DFT results

| formula | system | theory | distance between Cu and its nearest neighbor C in the -3 charge state [angstrom] | Cu dopant offset from the lattice site at q = -3 [angstrom] |
|---|---|---|---|---|
| 4H-SiC | Cu_Si defect, on the 2b site with 4 C neighbours at a mean 1.89 Å | r²SCAN | 2.03 | 0.00 |